Calculated properties

According to DFT (r2SCAN), Ni2AuAl in P4/mmm has a spectral width of the hyperbolic regime of 0.00 eV and an average interband ε₂ between 800 and 2500 nm of 52.
At the DFT (r2SCAN) level, Ti2V3Ru in #194 shows an ε2^inter(0.5 eV) of 65, an ε2^inter(0.75 eV) of 55, an ε2^inter(1 eV) of 60, an ε2^inter(1.25 eV) of 66, an ε2^inter(1.5 eV) of 51 and an ε2^inter(2 eV) of 25.